Calculated properties

Within HSE, a neutral Ba vacancy in BaAgGa6 (P4/mmm) (32-atom cell, from the pure elements) (remark: doubtful: it includes the strain energy of another functional's geometry) is found to have a defect formation energy of 3.3 eV.

Within r²SCAN, In6P4SbAs (C222) is found to have a volume of 28 Å³ per atom.

A platinum-for-palladium substitution (site 1 of 5) in AgPd14Nb (P4/mmm) (1/28 substitution) was studied in LDA (remark: doubtful: it includes the strain energy of another functional's geometry), where its substitution energy equals -0.1 eV.

Within r²SCAN, Mg2SiGeP2As2 (C2) is found to have an energy of formation of -0.4 eV per atom.